Calculated properties

Compound  Functional  Remark  −ΔE_ads at the most stable site, relative to the free atom [eV]  Penetration transition-state energy vs. free atom [eV]  Energy change on moving one Ag atom from the bulk to its most stable site [eV]  Transition-state energy of through-layer migration, bulk silver as reference [eV]  Energy at the most stable site relative to an adatom on the pristine sheet [eV]  ΔETS for passing through the sheet (ref. adatom on pristine sheet) [eV]
one Ag adatom on free-standing monolayer 1H-MoS2 with a 21.8° pentagon-heptagon tilt boundary containing Mo-Mo bonds  r2SCAN+rVV10  this method missed its lab check  2.49  0.26  0.67  3.43  -1.63  1.13